First-principles data

- Cs5SnP3 (Pnma, No. 62): r²SCAN ρ 4.04 g/cm3, decomposition energy ΔE_d (compound minus competing phases) 15 meV atom⁻¹, cohesive energy (E_coh) 2.35 eV atom⁻¹